(010)-oriented La5Sn2Ge surface (space group Pbam, No. 55), 19.0 Å film / r²SCAN / electron work function 2.57 eV
Cu2CdSiS2Se2 (space group C2), Zn substituting for Cd, 1 in 4 / r²SCAN / lattice constant a 11.92 angstrom / lattice constant b 5.532 angstrom / c-axis lattice parameter 5.542 angstrom / mean dopant-site bond length (CN = 4) 2.463 angstrom / volume change per atom -1.444 %
Mg12PtIn3 (space group P4/mmm, No. 123) / revTPSS / N(E) within ~0.4 eV of E_F 0.419 states/eV per atom
(101)-oriented scheelite LuVO4 surface, 13.5 Å film / PET-MAD-S 1.6 (machine-learned potential) / E_surf 1.15 J m-2
(110)-oriented HfMoSi4 surface (space group P4/mmm, No. 123), 9.1 Å film / HSE / calculated energy band gap 0.00 eV
(001)-oriented V3Cr2 surface (space group I4/mmm, No. 139), 7.3 Å film / GGA-PBEsol / electron work function 4.04 eV
Cs2OsO2F4 (space group C2/m, No. 12) / HSE / shortest interatomic distance 1.723 angstrom
(11-20)-oriented LaCuS2 surface (space group P3m1, No. 156), 8.1 Å film / r2SCAN+rVV10 / electron affinity 2.27 eV
TaCr2 (space group Fd-3m, No. 227) / WC / N(E) within ~0.4 eV of E_F 1.050 states/eV per atom
BaAg2SiSe2Te2 (space group Fmm2), (110) surface, 3.6 Å film / HSE / calculated minimum vertical band gap 2.587 eV
La7Ni16 (space group Fmm2, No. 42), Pd_Ni (6-fold site), 1 in 32 / r2SCAN+rVV10 / substitution energy E_sub -0.72 eV
ScPdGa5 (space group P4/mmm, No. 123), V_Pd^0, 28-atom cell, from the pure elements / r²SCAN / formation enthalpy 1.74 eV
LiMnO2 (space group Fddd, No. 70), Pb_Li, 1 in 8 / BLYP / net μ_spin per cell 1 μ_B / maximum spin magnetic moment on a single atom 4.321 μ_B
NiV2F12 (space group P-1, No. 2), two-dimensional crystal, 2 layers / PBEsol+DMFT / largest long-lived d-shell local moment in the paramagnetic state 1.892 μ_B / maximum equal-time d-shell moment 1.922 μ_B
MgZn2O3 (space group Amm2, No. 38), Sn_Zn (site 3 of 4), 1 in 8 / optB88-vdW (remark: doubtful: it includes the strain energy of another functional's geometry) / substitution energy E_sub 2.36 eV
NbWV2S8 (space group Pmm2, No. 25), v_S^0 (next to 1 V and 2 W), 24-atom cell, from the pure elements / HSE06+D3(BJ) (remark: doubtful: it includes the strain energy of another functional's geometry) / formation enthalpy 3.79 eV
beta-GaSe (space group P63/mmc), Be substituting for Ga, 1 in 16 / DD-r2SCANH (remark: doubtful) / net μ_spin per cell 0.500 μ_B / maximum spin magnetic moment on a single atom 0.077 μ_B
(11-20)-oriented La6RhCo2 surface (space group P-31m, No. 162), 7.0 Å film / GGA-PBEsol / electron work function 2.55 eV
titanite-type CaGe2O5 (space group C2/c, No. 15), Ni_Ge (6-fold site), 1 in 8 / GGA-PBEsol / substitution energy E_sub 3.86 eV
Ti2Mo2C3 (space group P-1, No. 2) / PBEsol+DMFT / largest long-lived d-shell local moment in the paramagnetic state 0.071 μ_B / maximum equal-time d-shell moment 1.722 μ_B / quasiparticle mass enhancement 1/Z 1.094
rhombohedral CdSnO3 / GGA-PBEsol / lattice constant a 5.482 angstrom / c-axis lattice parameter 14.96 angstrom; vs experiment: a = 5.453, c = 14.96 Å (ilmenite, 298 K)
CeSnBi2 (space group C2/m, No. 12) / PBEsol+SOC / N(E) within ~0.4 eV of E_F 1.908 states/eV per atom
Ba2CaB2S6 (space group C2/m) / GGA-PBEsol / calculated energy band gap 1.96 eV
ordered CuIn0.5Al0.5S1.5Te0.25Se0.25 (space group P1, No. 1) / r²SCAN / electron band mass 0.18 mₑ
Sc5Sb3S (space group P-31m, No. 162), P_S, 1 in 6 / r2SCAN+SOC / N(E) within ~0.4 eV of E_F 0.683 states/eV per atom
BeP2 (space group C2/c, No. 15), Te_P (site 1 of 5), 1 in 16 / HSE / substitution energy E_sub 2.03 eV
(100)-oriented YInV2O8 surface (space group I-4m2, No. 119), 10.5 Å film / TM / electron affinity 4.50 eV
Ir8Pt (space group I4/mmm) / GGA-PBEsol / elastic constant C33 616.9 GPa / elastic constant C44 255.2 GPa / Poisson's ratio ν_H in the Hill approximation 0.253 / longitudinal sound velocity v_l (polycrystalline) 5.442 km s⁻¹ / transverse sound velocity v_t of the polycrystalline aggregate 3.128 km s⁻¹ / Θ_D (elastic) 427.5 K
(11-20)-oriented Pt2Sn3 surface (space group R-3c, No. 167), 10.2 Å film / DFT-LDA / electron work function 4.26 eV
ScAgSnS4 (space group Imma), Se substituting for S (next to 1 Ag, 1 Sc and 2 Sn), 1 in 16 / HSE (remark: doubtful: it includes the strain energy of another functional's geometry) / substitution energy E_sub 0.12 eV
ordered MgTe0.5S0.5 (space group Cm, No. 8) / r²SCAN / volume 27.6 Å³/atom
NbNi8, film, in (100) orientation,, about 11 Å thick ({110} on the underlying cubic axes), with Co for the outermost Ni / DFT-LDA / N(E) within ~0.2 eV of E_F 1.332 states/eV per atom / spin polarization near E_F -49.79 % / maximum spin magnetic moment on a single atom 1.810 μ_B